Simulation summary

Bis(cyclopentadienyl)dimethylhafnium adsorbed on methylated amorphous SiO2 (a model of SiOCH), with 2.8 Si-CH3 and 1.4 OH per nm² (1.45 nm² cell, gas at 10 Pa) was studied in transition-state theory on HSE06-D3(BJ)//r2SCAN+rVV10 (remark: not checked against measurements; one patch of a glass that a learned potential made; the slab may have a lower form), where its log10 of the fractional coverage of physisorbed or chemisorbed intact molecules in equilibrium with the gas at 250 °C, not counting reactions equals -6.6.
Bis(ethylcyclopentadienyl)ruthenium adsorbed on a-Si$_3$N$_4$ surface bearing 4.3 NH$_2$ groups and 4.3 NH groups per nm² (1.16 nm² periodic slab, gas held at 10 Pa) was studied in transition-state theory on r2SCAN+rVV10 (remark: not checked against measurements; crowded by its periodic images; one patch of a glass that a learned potential made; the slab has a lower form), where its log10 of the fractional coverage of physisorbed or chemisorbed intact molecules in equilibrium with the gas at 250 °C, not counting reactions equals -5.7.